DFT results

Ba4P2S (I41/amd), neutral Ba vacancy, 28-atom cell by PBEsol+SOC => net μ_spin per cell 1.985 Bohr magnetons, largest magnitude of the atomic orbital moment μL 0.005 Bohr magnetons
CdSiP2 chalcopyrite, Mn_Si, 1 in 10 by r2SCAN+rVV10 => net μ_spin per cell 3 Bohr magnetons, largest atomic spin magnetic moment 3.224 Bohr magnetons
PbFCl-type EuOCl, V_Eu[0], 24-atom cell by HSE06 => net μ_spin per cell 39 Bohr magnetons, largest atomic spin magnetic moment 5.957 Bohr magnetons
CdZn5SeTe5 (P3m1, no. 156), Sb_Se, 1 in 4 by EV93 (remark: doubtful: the moment doesn't fit the electron count, so bands are partly filled on this k-mesh) => net μ_spin per cell 0.779 Bohr magnetons, largest atomic spin magnetic moment 0.176 Bohr magnetons
In8P3As5 (P3m1, no. 156), Hg_In (site 3 of 8), 1 in 24 by r2SCAN+D4 (remark: doubtful: the moment doesn't fit the electron count, so bands are partly filled on this k-mesh) => net μ_spin per cell 0.540 Bohr magnetons, largest atomic spin magnetic moment 0.041 Bohr magnetons
Ge2PtSe2Te2, Ga_Ge in a sheet, 1 in 10 by HSE06 (remark: doubtful) => net μ_spin per cell 1 Bohr magnetons
delafossite CuGaO2 (R-3m, no. 166), Ru_Ga, 25% Ru by mBJ => net μ_spin per cell 1 Bohr magnetons
Sr2YAsO6 (R-3, no. 148), Si_As, 1 in 4 by r2SCAN+D3(BJ)-ATM => net μ_spin per cell 1 Bohr magnetons, largest atomic spin magnetic moment 0.117 Bohr magnetons
alpha-cristobalite GeO2, Ag_Ge, 1 in 8 by PBEsol => net μ_spin per cell 1 Bohr magnetons, largest atomic spin magnetic moment 0.188 Bohr magnetons
beta-GaSe (P63/mmc), Rh substituting for Se, 1 in 16 by RS-DDH (remark: doubtful) => net μ_spin per cell 0.500 Bohr magnetons, largest atomic spin magnetic moment 0.089 Bohr magnetons
AgNCO (Cmcm, no. 63), Si_O, 8.33% Si by LDA => net μ_spin per cell 1.942 Bohr magnetons, largest atomic spin magnetic moment 0.531 Bohr magnetons
indium gallium aluminum nitride InGaAlN3 (P3m1, no. 156), V_Al[0], 24-atom cell by PBEsol (remark: doubtful: the cell isn't fully relaxed) => net μ_spin per cell 2.621 Bohr magnetons, largest atomic spin magnetic moment 0.422 Bohr magnetons
La3NbO7 (C2221), Sn substituting for Nb, 1 in 4 by r2SCAN+D3(BJ) => net μ_spin per cell 0.977 Bohr magnetons, largest atomic spin magnetic moment 0.132 Bohr magnetons
YTiSi2O7 (C2, no. 5), Ti_i[0], 33-atom cell by r²SCAN => net μ_spin per cell 5 Bohr magnetons, largest atomic spin magnetic moment 1.167 Bohr magnetons
Mg2GeO4 (Fd-3m, no. 227), B_Ge, 1 in 8 by r²SCAN => net μ_spin per cell 1 Bohr magnetons, largest atomic spin magnetic moment 0.177 Bohr magnetons
tantalum manganese gallium carbide Ta3MnGa2C2 (P3m1, no. 156), Mo_Ta (site 2 of 3), 1 in 12 by r²SCAN (remark: doubtful) => net μ_spin per cell 11.77 Bohr magnetons
melilite-type Sr2MgSi2O7, Au_Mg, 1 in 4 by LDA => net μ_spin per cell 1 Bohr magnetons, largest atomic spin magnetic moment 0.451 Bohr magnetons
B20 FeSi, Bi_Si, 1 in 16 by OFR2 (remark: doubtful: the moment doesn't fit the electron count, so bands are partly filled on this k-mesh) => net μ_spin per cell 13.59 Bohr magnetons, largest atomic spin magnetic moment 1.109 Bohr magnetons
zinc molybdenum oxide ZnMoO4 (P2/c, no. 13), Sb_Mo, 1 in 4 by SOGGA11 => net μ_spin per cell 0.959 Bohr magnetons, largest atomic spin magnetic moment 0.154 Bohr magnetons
magnesium cadmium selenide Mg2Cd3Se5 (Cm, no. 8), Bi_Se (site 1 of 5), 1 in 15 by LDA (remark: doubtful) => net μ_spin per cell 0.325 Bohr magnetons, largest atomic spin magnetic moment 0.138 Bohr magnetons
δ′-SrSiO3 (P21/c, no. 14), Ga_Si (site 1 of 2), 1 in 8 by PBEsol => net μ_spin per cell 1 Bohr magnetons, largest atomic spin magnetic moment 0.228 Bohr magnetons
Ba2AuInO4 (P4/mmm), Hg substituting for Au, 1 in 4 by r²SCAN => net μ_spin per cell 1 Bohr magnetons, largest atomic spin magnetic moment 0.231 Bohr magnetons
trirutile Ta2VO6, Bi_V, 1 in 4 by r²SCAN (remark: not the ground state; doubtful: the moment doesn't fit the electron count, so bands are partly filled on this k-mesh) => net μ_spin per cell 8.852 Bohr magnetons, largest atomic spin magnetic moment 2.263 Bohr magnetons
SeS (P212121, no. 19), Cl_Se (site 2 of 2), 1 in 16 by r2SCAN+D3(BJ) => net μ_spin per cell 1 Bohr magnetons, largest atomic spin magnetic moment 0.321 Bohr magnetons
lithium barium copper phosphide LiBa2CuP2 (P-6m2, no. 187), Cd_Li, 1 in 4 by PBEsol+D3(BJ) (remark: doubtful) => net μ_spin per cell 0.000 Bohr magnetons, largest atomic spin magnetic moment 0.000 Bohr magnetons
Sc2CrSbO8 (Cmmm, no. 65), Hf_Sc, 1 in 8 by N12 => net μ_spin per cell 5.002 Bohr magnetons, largest atomic spin magnetic moment 1.473 Bohr magnetons
Na2LaO6I (R-3, no. 148), N_O, 1 in 18 by r2SCAN+D3(BJ)-ATM => net μ_spin per cell 1 Bohr magnetons, largest atomic spin magnetic moment 0.692 Bohr magnetons
SrB4O7 (Pmn21, no. 31), F_O (site 3 of 4), 1 in 28 by r2SCAN+D3(BJ)-ATM => net μ_spin per cell 1 Bohr magnetons, largest atomic spin magnetic moment 0.222 Bohr magnetons
Cd2OS (P3m1, no. 156), V_Cd[0] (next to 3 O and 1 S), 36-atom cell by r²SCAN (remark: doubtful: the moment doesn't fit the electron count, so bands are partly filled on this k-mesh) => net μ_spin per cell 1 Bohr magnetons, largest atomic spin magnetic moment 0.101 Bohr magnetons
Mn2Fe3Ga3 intermetallic (Pmmm, no. 47), C_i[0], 32-atom cell by r2SCAN+rVV10 (remark: doubtful) => net μ_spin per cell 51.44 Bohr magnetons
barium lanthanum niobium oxide Ba2LaNbO6 (C2/m, no. 12), Pb_Nb, 1 in 4 by vdW-DF => net μ_spin per cell 0.999 Bohr magnetons, largest atomic spin magnetic moment 0.113 Bohr magnetons
H2NiSeO5 (C2/c), neutral H vacancy, 36-atom cell by WC => net μ_spin per cell 7 Bohr magnetons, largest atomic spin magnetic moment 1.600 Bohr magnetons